Computed values

amorphous InGaZnO4 (cooled at 270 K/ps), O atom (bonded to 3 Ga at 1.82 to 1.99 Å), defect-free, quenched sample 6
functional: LAK on r²SCAN geometries
remark: such values missed their lab check; a learned potential made the glass
¹⁷O NMR quadrupolar coupling parameter C_Q: 5.39 MHz